DFT (r2SCAN) gives monoclinic Ca2LaAu3 in P21/m, monoclinic an energy of formation of -0.9 eV/atom. r2SCAN+rVV10 gives two-layer TaNiTe3 (remark: this method failed a lab check: work of separation) a work of separation of 0.348 J/m². HSE06+SOC predicts that MgS/Al0.6875Ga0.3125As on Ge(110) has a hole barrier from the first layer into the second of -2.49 eV, a calculated first layer's gap of 4.53 eV and a calculated second layer's gap of 1.95 eV. r2SCAN+rVV10 gives the fcc Cu (100)/trigonal Cs2PtC2 (11-20) interface (remark: this method failed a lab check: work of separation) a work of separation of 1.05 J/m². HSE06+SOC predicts that Si/Si1−xGex (x = 0.875), strained to Si0.125Ge0.875 (001) has an electron barrier from the first layer into the second of 0.772 eV, a hole barrier from the first layer into the second of -0.461 eV, a calculated first layer's gap of 0.548 eV and a calculated second layer's gap of 0.859 eV. r2SCAN+rVV10 predicts that the cubic ScSe (100)/orthorhombic TiP2S6 (100) interface (remark: this method failed a lab check: work of separation) has a work of separation of 1.02 J/m². r2SCAN+rVV10 with HSE06 band edges predicts that trigonal PtSe2 (0001) on cubic CdTe (110) (remark: this method failed a lab check: a barrier's change between two metals on one substrate) has an electron barrier of 0.627 eV and a hole barrier of 0.664 eV. r2SCAN+rVV10 with HSE06 band edges gives hexagonal WN (10-12) on spinel Co3O4 (100) (remark: this method failed a lab check: a barrier's change between two metals on one substrate) an electron barrier of 1.42 eV and a hole barrier of 1.78 eV. DFT (r2SCAN) predicts that tetragonal Zr2Si in I4/mcm, tetragonal has an energy of formation of -0.8 eV/atom. In the lab, it shows a formation enthalpy of -210 kJ/mol (298 K). DFT (r2SCAN) predicts that AlP (110) with a Nb overlayer has an interface energy of 0.466 J/m². r2SCAN+rVV10 with HSE06 band edges gives Fm-3m PtIn2(110) on F-43m ZnS(110) (remark: this method failed a lab check: a barrier's change between two metals on one substrate) an electron barrier of 1.33 eV and a hole barrier of 2.07 eV. r2SCAN+rVV10 with HSE06 band edges gives fcc Pt (111) on cubic TiPtGe (110), lattice match 2 (remark: this method failed a lab check: a barrier's change between two metals on one substrate) an electron barrier of 0.996 eV and a hole barrier of 0.508 eV.